Ta3CN2 (No. 44), silicon-for-carbon substitution (SiC) (site 2 of 2), 25% Si
functional: PBE
DOS near EF (about ±0.4 eV): 0.412 states/eV per atom

Si2GeC (Pm)
functional: r2SCAN
DOS near EF (about ±0.4 eV): 0.064 states/eV per atom

Ti2MoCN2 (P-6m2), P substituting for N, 1 in 8
functional: PBE
DOS near EF (about ±0.4 eV): 0.566 states/eV per atom

tellurium (No. 123)
functional: PBEsol
DOS near EF (about ±0.4 eV): 0.571 states/eV per atom